Simulation summary

- Tl₂HgGeTe₄ [#121]: HSE06 unit-cell edge length a 8.565 angstrom, unit cell dimension c 7.181 angstrom, theoretical density 7.518 g/cm^3, mean nearest-neighbor separation 2.879 angstrom, shortest interatomic contact 2.610 angstrom [experimental value: a = 8.357, c = 7.068 Å (tetragonal)]
- zinc-blende ZnS: r2SCAN unit-cell edge length a 5.387 angstrom [experimental value: a = 5.409 Å (zincblende, pure end member of linear composition fit)]
- Au₅Zn₄Al [#123], (110) surface, 8.9 Å film: HISS (remark: doubtful: it includes the strain energy of another functional's geometry) γ_surf 0.8 J/m2
- YMnGe [#62]: PBEsol+DMFT largest lasting magnetic moment of any d shell in the paramagnetic regime 3.454 μ_B, largest instantaneous d-shell moment m_inst 3.621 μ_B